Formula  Symmetry  System  measured  Theory  Remark  Result
zinc-blende GeSi  -  nitrogen substituting for germanium (N<sub>Ge</sub>)  -  r²SCAN  -  distance from the N atom to its nearest neighbour, Si (charge 0) 1.85 Å; displacement of the N atom from the lattice site (charge 0) 0.54 Å; distance from the N atom to its nearest neighbour, Si (charge -1) 1.81 Å; displacement of the N atom from the lattice site (charge -1) 0.71 Å
gaseous RhH(EtCp)(NH2)(CO)  -  -  -  ωB97X-D3(BJ)  -  dipole moment 1.84 D
alpha-Al<sub>2</sub>O<sub>3</sub>  -  carbon at an interstitial site (C<sub>i</sub>), charge 0  -  r²SCAN  -  Bader charge of O (one atom 1.3 Å from the defect's centre) -1.37 e; Bader charge of Al (one atom 1.9 Å from the defect's centre) 2.47 e; Bader charge of Al (one atom 2.0 Å from the defect's centre) 2.47 e; Bader charge of Al (mean over 2 atoms 2.3 Å from the defect's centre) 2.51 e; Bader charge of O (one atom 2.4 Å from the defect's centre) -1.64 e; Bader charge of O (mean over 2 atoms 2.5 Å from the defect's centre) -1.65 e
surface reaction Al(acac)Cl(ads) → AlCl(ads) + acac(ads) on the Al/Ir termination of IrAl(110)  -  acac: acetylacetonate  -  RPBE//rev-vdW-DF2  this method puts whole depositions too far uphill  reaction energy (each species adsorbed separately) 0.65 eV
gaseous SnMeCl3  -  name: trichloro(methyl)tin  -  ωB97X-D3(BJ)  -  zero-point energy 1.097 eV; lowest harmonic wavenumber 67 cm-1; highest harmonic wavenumber 3196 cm-1
amorphous indium gallium zinc oxide with an atomic ratio of In:Ga:Zn = 10:1:1  -  O vacancy (charge +1; the missing O was bonded to 4 In; nearest metals In at 2.2 Å, In at 2.2 Å, In at 2.3 Å, In at 2.3 Å and In at 3.4 Å)  -  r²SCAN  not checked against measurements; a learned potential made the glass; it may ionize in a larger cell; this form is never the stable one in HSE06  standard deviation of the whole ESR pattern from In, Ga and H hyperfine splittings 162.5 mT; standard deviation of the whole ESR pattern from In, Ga and H hyperfine splittings (without the nucleus that adds most) 61.4 mT; participation ratio of the spin (as a share of a cell of about 180 atoms) 0.113
monoclinic ZrO2  P21/c  K on Zr's site, with the pure elements as reservoirs  -  rev-vdW-DF2 with HSE06 band edges  not checked against measurements  formation energy with Fermi level in mid gap 8.50 eV; most stable charge with Fermi level in mid gap -3 e
pristine monoclinic HfO<sub>2</sub>(-111)  -  F atom (in C4F5; bonded to C; F-C 1.38 Å; one of 2 alike) of reacted hexafluorobutadiene (split into C4F5 (on Hf and O) and F (on Hf)), coverage 0.76 per nm²  -  r2SCAN on r2SCAN+rVV10 geometries  other products may be lower  Bader charge of F (ground state) -0.65 e; Bader charge of F (with the core hole, counting its charge) 0.06 e; adsorbate's gain of Bader electrons with the core hole (which overstates the charge transfer) 0.20; range of the initial-state F 1s shifts over the like atoms (highest less lowest) 0.22 eV
amorphous In-Ga-Zn oxide (In:Ga:Zn = 2:1:1)  -  O atom (of a hydroxyl; neighbours Zn at 2.01 Å (which has 4 O), In at 2.22 Å (6 O), In at 2.37 Å (7 O); H at 0.967 Å; 0.97 Å from the defect) at interstitial H (charge +1; as a hydroxyl; nearest metals Zn at 2.3 Å, In at 2.6 Å, In at 2.7 Å, In at 2.9 Å and In at 2.9 Å)  -  HSE06 on r2SCAN geometries  such values missed their lab check; a learned potential made the glass  quadrupole coupling C_Q of ¹⁷O -6.90 MHz; field-gradient asymmetry η 0.39
low-density a-InGaZnO<sub>4</sub> model with ρ = 5.24 g·cm⁻³  -  O atom (neighbours Ga at 1.95 Å (which has 5 O), In at 2.17 Å (6 O), In at 2.19 Å (5 O), In at 2.20 Å (4 O); 3.11 Å from the defect) at an O vacancy holding one H (charge 0; as H on metal; the missing O was bonded to 1 In, 1 Ga and 1 Zn; nearest metals Zn at 2.1 Å, Ga at 2.2 Å, In at 2.3 Å, Zn at 2.8 Å and In at 3.0 Å)  -  r²SCAN  not checked against measurements; a learned potential made the glass; this form is never the stable one in HSE06  isotropic ¹⁷O hyperfine coupling -72.8 MHz; principal ¹⁷O hyperfine value (smallest in size) -62.8 MHz; principal ¹⁷O hyperfine value (middle in size) -63.2 MHz; principal ¹⁷O hyperfine value (largest in size) -92.5 MHz
clean Ru(0001) surface versus an a-TiO<sub>2</sub> surface with 4.1 OH groups per nm²  -  initial uptake of bis(ethylcyclopentadienyl)ruthenium after the inhibitor (dimethylamino)trimethylsilane (100 Pa; a layer with a one-molecule gap in each cell wherever it stays), precursor at 10 Pa  -  transition-state theory on r2SCAN+rVV10 (no better than guessing on published processes)  this method missed its lab check on sticking probabilities; first steps on ideal surfaces, not a film's selectivity; one patch of a glass that a learned potential made; this approach missed its lab check on selectivity; uptake on Ru(0001) may be too high; uptake on TiO2 may be too low  log10 of the uptake rate on Ru(0001) over that on TiO2 (150 °C) 19.6; log10 of the uptake rate on Ru(0001) over that on TiO2 (250 °C) 16.9; log10 of the uptake rate on Ru(0001) over that on TiO2 (350 °C) 15.1
one fluorine atom introduced into the amorphous MoN structure  -  mean over cells, most stable site half filled in equilibrium with ideal F2 gas  -  RPBE on rescaled r2SCAN geometries  not checked against measurements; a most stable site has a host atom moved to another place, and a lower one may have been missed; a learned potential made the glass  log10 of the gas pressure in bar (25 °C) -80.2; log10 of the gas pressure in bar (100 °C) -62.4; log10 of the gas pressure in bar (400 °C) -30.8
vacuum-separated HfO<sub>2</sub> (101) slab containing 6 cation planes and constructed from the tetragonal structure (space group P42/nmc)  -  indexed on a 3.6 × 3.6 × 5.2 Å cell, bare, doped with 2 Gd for Hf and 1 O vacancy per 45 Å² cell, dopants in the middle layers  -  one-shot HSE06 on r2SCAN+rVV10 orbitals and geometries  not checked against measurements; the doped film is only metastable; the k-mesh can miss a band edge; 4f levels left out  ionisation energy (face with the higher vacuum level) 7.90 eV; ionisation energy (face with the lower vacuum level) 7.48 eV; electron affinity (face with the higher vacuum level) 2.39 eV; electron affinity (face with the lower vacuum level) 1.97 eV; computed band gap (counting any surface states) 5.51 eV
(101) surface of α-cristobalite SiO<sub>2</sub> with a single-silanol density of 4.9 nm⁻²  -  Al atom (bonded to 3 Cl, and to O of the surface) of intact adsorbed Al2Cl6, coverage 0.61 per nm²  -  r2SCAN on r2SCAN+rVV10 geometries  partly dissociated, with a bond stretched by over 18%; at best metastable, as a reacted form is lower  Bader charge of Al (ground state) 2.41 e; Bader charge of Al (with the core hole, counting its charge) 2.63 e; adsorbate's gain of Bader electrons with the core hole (which overstates the charge transfer) 0.13
one Ni atom on free-standing monolayer 1H-MoSe2 with a vacancy of one Mo and all its six Se neighbours  -  -  -  rev-vdW-DF2 on r2SCAN+rVV10 geometries  the same calculation in r2SCAN+rVV10 missed its lab check; includes a lasting relaxation of the sheet; the empty opening is metastable  binding energy (at its deepest site, against the free atom, positive if bound) 5.78 eV; energy relative to an adatom on the pristine sheet (at its deepest site) -2.78 eV
wurtzite ZnO  P6<sub>3</sub>mc  -  a = 3.249, c = 5.207 Å (wurtzite, 298 K, natural zincite)  GGA-PBEsol  -  lattice constant a 3.236 Å; lattice constant c 5.225 Å